Simulation summary

[r2SCAN meta-GGA] ordered AlTe₀.₂₅Se₀.₅S₀.₂₅ (space group No. 156), on the lattice of Ga4TeSe2S: electron effective mass = 0.62 electron masses